Computed values

- YPt<sub>2</sub>Cu<sub>2</sub>(100) surface (space group I4/mmm, #139), d<sub>slab</sub> = 5.6 Å: r2SCAN vacuum work function 3.82 eV
- ZrRuIrAl(110) surface (space group F-43m, #216), d<sub>slab</sub> = 8.8 Å: HSEsol vacuum work function 4.32 eV
- In<sub>2</sub>Te(110) surface (space group C2/m, #12), d<sub>slab</sub> = 12.4 Å: PBEsol+D3(BJ) vacuum work function 4.22 eV
- Ba<sub>4</sub>Ag<sub>2</sub>N, slab cut parallel to the (010) plane, roughly 12 angstroms thick, using the ordered phase's crystallographic axes, outermost barium atoms replaced by calcium: HISS vacuum work function 2.51 eV
- LaPtAlSi2 (space group I4mm), (100) surface, 13.0 Å film: HISS vacuum work function 3.99 eV
- W<sub>4</sub>Mo<sub>2</sub>C<sub>3</sub>(010) surface (space group Cm, #8), d<sub>slab</sub> = 18.0 Å: LDA vacuum work function 4.48 eV
- VMo11, (001) film, about 13 Å thick ({110} on the underlying cubic axes), with W for the outermost Mo: SCAN+rVV10 vacuum work function 4.99 eV
- Y<sub>4</sub>PtIn<sub>3</sub>, slab cut parallel to the (110) plane, roughly 10 angstroms thick, using the ordered phase's crystallographic axes, outermost yttrium atoms replaced by lutetium: vdW-DF2 vacuum work function 4.00 eV